Simulation summary

| Crystal | System | Theory | Remark | Result |
|---|---|---|---|---|
| V_O complex with 2 N replacing 2 neighboring O, near the a-Al2O3/a-InGa3Zn2O8 interface | 0.3 angstroms inside the InGa3Zn2O8 (amorphous) from interface 1 | r2SCAN meta-GGA | one site in one model; shallow levels aren't counted; involves a charge at which two N have bonded as N2 or its anion; the defect moves or rebonds away from this site; includes a wider rearrangement of the stack | stable charge state at the VBM of amorphous InGa3Zn2O8 6 e |
| In on Hf's site near the interface of amorphous HfO2 on amorphous InGa3Zn2O8 | 1.5 Å into the amorphous HfO2 from interface 1, at a site bonded to 5 O | TASK | one site in one model; shallow levels aren't counted | stable charge state at the VBM of amorphous InGa3Zn2O8 0.00 e; stable charge state with the Fermi level at the conduction band minimum of a-InGa3Zn2O8 -1 e |